First-principles data

uncovered (0001) face of ruthenium, C atom (in C4CrO4; bonded to O and Cr; one of 2 alike) of reacted Cr(CO)6 (split into C4CrO4 (on Ru) and 2 × CO (on Ru)), at a coverage of 0.99/nm²
functional: RPBE ΔSCF on r2SCAN+rVV10 geometries
remark: its lab check passed, but had no case like this; other products may be lower
binding energy of the C 1s photoemission line (zero at the Fermi level, calibrated using one measured line): 285.16 eV

(2×1)-reconstructed Si(100) surface with one Si–OH and one Si–H per dimer, all Si–OH on the same side of the row, surface Si atom (bonded to O and 2 Si, and to O of the adsorbate; 1.4 Å below the adsorbate-free surface's top heavy atom) beside reacted benzaldehyde (inserted into a surface Si-Si bond), at a coverage of 0.85/nm²
functional: r2SCAN+rVV10
remark: other products may be lower
internuclear distance of the silicon-oxygen bond: 1.65 angstrom
minimum Si–Si bond length: 2.34 angstrom
upper end of the Si–Si bond-length range: 2.36 angstrom
surface–adsorbate Si–O bond length: 1.64 angstrom

low-density a-InGaZnO4 (ρ = 4.75 g/cm³), O atom (bonded to 2 In and 1 Ga; 2.64 Å from the defect) at interstitial H (charge -1; as H on metal; nearest metals Zn at 1.7 Å, In at 2.1 Å, Zn at 2.9 Å, In at 2.9 Å and Ga at 3.3 Å)
functional: r2SCAN
remark: not checked against measurements; a learned potential made the glass; usually not the lowest form at this charge; without the cell's charged background, about 0.2 eV higher per unit of positive charge; with the core hole its sign may differ
initial-state chemical shift of the O 1s binding energy from its mean in the defect-free film: 0.12 eV
defect-induced initial-state shift in the O 1s binding energy of the same atom: -0.32 eV

amorphous In2O3, O atom (bonded to 3 In at 2.09 to 2.25 Å), melt-quench model no. 1, without defects
functional: r2SCAN with semicore states
remark: such values missed their lab check; a learned potential made the glass
¹⁷O quadrupole coupling C_Q (eQV_zz/h): 4.96 MHz

180° domain wall of (010) orientation in Hf0.821Ti0.179O2 in its polar orthorhombic Pca2_1 structure, opposite tetragonal pattern on the two sides, polar layers in registry, local Pbca structure, one random alloy configuration, 168-site supercell
functional: PBEsol on r2SCAN+rVV10 geometries
remark: not checked against measurements
domain wall formation energy per unit area: -7 mJ/m²
mean barrier for the wall to move one step, held flat (with oxygen crossing the cation plane): 216 mJ/m²

molybdenum (Im-3m, cubic), Mo-site Fe impurity at the screw dislocation (b = 1/2⟨111⟩), 1/2⟨111⟩ dislocation, line along ⟨111⟩, one defect every 8.1 Å along the dislocation
functional: PBEsol
nearest-neighbor distance of Fe at the dislocation core: 2.59 angstrom
Loewdin partial charge of the iron atom at the dislocation core: 0.43 e
Hirshfeld-projected atomic moment of iron at the dislocation core: 1.98 μB
core-centre distance of the minimum-energy site: 1.6 angstrom
Voronoi excess volume of its most favourable core site before segregation: 3.3 %

SiOCH model surface of methylated a-SiO2 (2.8 Si-CH3/nm², 1.4 OH/nm²), reaction O-H* + Ru(tmm)(CO)3 → O-Ru(CO)3(tmm·H)* (Ru(tmm)(CO)3 = tricarbonyl(trimethylenemethane)ruthenium) at a full inhibitor layer of butyltrihydroxysilane (bound by Si(nBu)(OH)3 → SiC4H11O3* + H*; 2.8 per nm²), less one molecule per cell,, A = 1.45 nm², P = 10 Pa
functional: transition-state theory on ωB97M-V//r2SCAN+rVV10
remark: not checked against measurements; a higher saddle may lie on the way; a surface atom is drawn up, over an unknown barrier; an unconfirmed saddle; one patch of a glass that a learned potential made; the slab may have a lower form; with estimated vibrations
Arrhenius activation energy referenced to the adsorbed state at 250 °C: 1.92 eV
common logarithm of the forward reaction rate coefficient (per second, from the adsorbed state) at 250 °C: -5.5
log10 k_r (reverse reaction, k_r in s⁻¹) at 250 °C: -0.3
base-10 logarithm of the per-site forward rate in s⁻¹ at 250 °C, assuming no reverse reaction: -11.7

Ta4N3 (tantalum nitride) (I4/mmm, tetragonal), Cu(Ta), chemically ordered alloy, energetically preferred inequivalent site
functional: r2SCAN
Bader charge on Cu: 0.16 e
Cu magnetic moment: 0.0 μB
defect relaxation volume: -0.8 Å3
shortest Cu-N interatomic distance: 2.31 angstrom
shortest Cu-Ta interatomic distance: 2.65 angstrom